First-principles data

Crystal & Case & Theory & Remark & Result \\
\hline
Si(100)-(2×1):H with one H on each dimer atom & etch step (*Si)2SiI2 + I(g) → (*Si)SiI3 + *Si• (I• breaking the Si-Si back bond; once the site has reacted with 1 HI), 1.18 nm² supercell & RPBE//r²SCAN+rVV10 & not checked against measurements; its electronic state is in doubt; without the halogen atom's spin-orbit coupling & reaction energy relative to the separated reactants -0.38 eV \\
WSi₂(112) surface reaction Si₂H₆* → SiH₃SiH₂* + H* (tetragonal structure, Si-terminated slab, 9.6 at./nm² of preadsorbed Si) & supercell area of 1.24 nm² & r²SCAN+rVV10//rev-vdW-DF2 & not checked against measurements; the surface itself rearranges & reaction energy with each species adsorbed separately -1.12 eV \\
reaction CoCp2* → Co(Cp)* + (Cp)* on Co/Si-terminated CoSi(100) & - & optB88-vdW//rev-vdW-DF2 & this method puts whole depositions too far uphill & reaction energy with each species adsorbed separately -1.87 eV \\
CH₂CH(a) → CH₂(a) + CH(a), RuAl(110), Al/Ru termination & - & r²SCAN+rVV10//rev-vdW-DF2 & not checked against measurements; the slab's lower magnetic state isn't used & reaction energy with each species adsorbed separately -0.37 eV \\
reaction Rh(acac)(cod)* + H* → Rh(cod)* + Hacac* on Rh(100) & Hacac: acetylacetone (enol), acac: acetylacetonate, cod: 1,5-cyclooctadiene & optB88-vdW//rev-vdW-DF2 & this method puts whole depositions too far uphill & reaction energy with each species adsorbed separately -0.33 eV \\
clean RuO₂(110) slab & etch step *Ru + *OH + HCl(g) → *Ru-Cl + H2O(g) (HCl turning OH into H2O; once the site has reacted with 1 HCl), 1.18 nm² supercell & r²SCAN+rVV10 & not checked against measurements; r2SCAN+rVV10's magnetism here may be an artefact & ΔEr from isolated reactants to desorbed products 0.91 eV; minimum ΔE_rxn over the sites sampled (separated reactants → separated products) -0.17 eV; reaction energy from the separated reactants to the adsorbed products, before desorption -1.57 eV \\
*N₂O → *N₂ + *O on CO*-precovered Ru(0001), 9.8 CO* nm⁻² & supercell area of 1.02 nm² & r²SCAN+rVV10//rev-vdW-DF2 & not checked against measurements & reaction energy with each species adsorbed separately -2.89 eV \\
the reaction MoP(PF3)3* → MoP(PF3)2* + PF3* on Mo/N-terminated β-Mo2N(001) & - & r²SCAN+rVV10//rev-vdW-DF2 & this method puts whole depositions too far uphill & reaction energy with each species adsorbed separately 0.26 eV \\
step in which adsorbed cyclo[CH₂CH₂CH₂CH₂CH₂CH₂] gives up H to the Mo/Si-terminated MoSi₂(110) surface of tetragonal MoSi₂, leaving cyclo[CH₂CH₂CH₂CH₂CH₂CH]* & - & RPBE//rev-vdW-DF2 & not checked against measurements & reaction energy with each species adsorbed separately 0.79 eV \\
surface step SiH₃OCH(CH₃)₂* → CH₃CH(CH₃)O* + SiH₃* on silicon/titanium-terminated C54-TiSi₂(131), cell axes a < b < c & - & optB88-vdW//rev-vdW-DF2 & not checked against measurements & reaction energy with each species adsorbed separately -0.78 eV \\
reaction HfCpCl3* → HfCl3* + (Cp)* on Hf/N-terminated HfN(100) & - & r²SCAN+rVV10//rev-vdW-DF2 & this method puts whole depositions too far uphill & reaction energy with each species adsorbed separately 0.33 eV \\
loss of one O atom from adsorbed MoO₂I to the surface, forming MoOI* and O*, on Si-terminated Mo₅Si₃(110) & - & RPBE//rev-vdW-DF2 & this method puts whole depositions too far uphill & reaction energy with each species adsorbed separately -0.42 eV \\